Calculations on an isolated pair of neutral Al atoms (lowest electronic state found, the interaction energy over the bare nuclei's repulsion) with scalar-relativistic r2SCAN (remark: not checked against measurements) yield an interatomic screening function at 1.4 Å separation of 0.00718, an interatomic screening function at 1.5 Å separation of 0.00531, an interatomic screening function at 1.6 Å separation of 0.00371, an interatomic screening function at 1.8 Å separation of 0.00123, an interatomic screening function at 2 Å separation of -0.000345 and an interatomic screening function at 2.2 Å separation of -0.00123.

With transition-state theory on RPBE//r2SCAN+rVV10, we obtain for the reaction SiCl2(g) → SiCl2* (addition to dangling bonds; the Si atom bridges the two sites) at an atom of a step's edge and the lower terrace's nearest (bare Si and bare C) on otherwise hydrogen-terminated 4H-SiC(000-1) surface with steps one bilayer high (2.62 nm² supercell) (remark: r2SCAN+rVV10 missed its lab check on barriers; a barrierless path may exist) a log10 k (s⁻¹) for barrier crossing from the adsorbed state, 1350 °C of 12.6 and a log10 k (s⁻¹) for barrier crossing from the adsorbed state, 1600 °C of 12.6.

With PBE0-D3(BJ)/SMD//B3LYP-D4, we obtain for Ge–O bond cleavage in GeF3-OGe(OH)3 (a cluster model of GeO2) by HCl in aqueous solution (with 3 extra water molecules treated explicitly, 1 mol L⁻¹ preassembled etchant, via an associative pathway) (remark: this method missed its lab check) a reactant-complex free energy at 25 °C, referenced to the free reactants of 6.1 kJ/mol, a ΔG of the first intermediate (adduct) vs. separated reactants at 25 °C of -9.7 kJ/mol, a free energy of the second transition state (formation of the Ge–Cl bond) relative to the isolated reactants at 25 °C of 4.6 kJ/mol, a G(INT2, adduct) − G(separated reactants) at 25 °C of -25.3 kJ/mol, an Int3 adduct free energy vs. free reactants (25 °C) of -30.8 kJ/mol and a free energy of the H-transfer transition state TS4 relative to the isolated reactants at 25 °C of -20.0 kJ/mol.

Calculations on the reaction C2* → 2 C* on Mo(110) precovered with 10.7 O per nm² (1.12 nm² cell) with rev-vdW-DF2 (remark: this method missed its lab check on clean surfaces' barriers; the layer has a lower arrangement that the search missed; the layer rearranges into a higher form than its reference, and a lower one may exist) yield a reverse reaction barrier with respect to separately adsorbed products of 2.29 eV and a transition-state destabilization relative to the clean surface, both energies referenced to the gas (positive = less stable) of 0.86 eV.